rhombohedral InAl$_4$P$_3$As$_2$ (R3m) (external pressure of 1.5 GPa) was studied in DD-RSH-CAM+SOC, where its theoretical E$_{gap}$ equals 1.9 eV.

Within rVV10, LuScGe2O7 (C2) is found to have a theoretical E$_{gap}$ of 3.9 eV.

Within HSE06, SnSi2Ge4C (Pm) is found to have a theoretical E$_{gap}$ of 0.0 eV.

Within HSE06, tetragonal La$_3$Ga$_2$ (I4/mmm) (lattice fixed to that of La$_3$Cd$_2$) is found to have a theoretical E$_{gap}$ of 0.0 eV.